DFT results

[r²SCAN+rVV10] monoclinic CuW2O7 (C2/c): formation energy = -2.01 eV/atom
[r2SCAN meta-GGA] Nb2S (P4/nmm): formation energy = -0.77 eV/atom